Calculated properties

[revTPSS] Ga2AlAsSb2 [Cm], neutral Ga vacancy (next to 1 As and 3 Sb), 36-atom supercell: theoretical HOMO-LUMO energy gap ΔE_HL = 0.000 eV
[DFT (LDA)] SnSi2CGe2 [P3m1], Ga substituting for Si (next to 4 Ge), 25% Ga: theoretical HOMO-LUMO energy gap ΔE_HL = 0.000 eV
[r²SCAN+D3(BJ)] Sn3S4Se2 [P-3m1], substitutional I on the Se site, 25% I-doped: theoretical HOMO-LUMO energy gap ΔE_HL = 0.000 eV
[HSE06@PBE] ZnInAlS4 [R3m], Ga substituting for In, 1 in 4: theoretical HOMO-LUMO energy gap ΔE_HL = 2.171 eV
[DFT (LDA)] Mo2SSe3 [P3m1], neutral Mo vacancy (next to 6 Se), under -1% of biaxial strain in the (0001) plane, 24-atom cell: theoretical HOMO-LUMO energy gap ΔE_HL = 0.000 eV
[DFT-PBE] CdHg3Se2Te2 [Cmm2], substitutional Sb on the Te site, 1 of 8 replaced: theoretical HOMO-LUMO energy gap ΔE_HL = 0.000 eV
[DFT (r2SCAN)] Cd5ZnS2Se4 [P3m1], neutral Se antisite on the S site (site 1 of 2), 36-atom supercell (remark: doubtful): theoretical HOMO-LUMO energy gap ΔE_HL = 1.150 eV
[DFT (r2SCAN)] BC15, 2D sheet, pair in the far arrangement: theoretical HOMO-LUMO energy gap ΔE_HL = 0.000 eV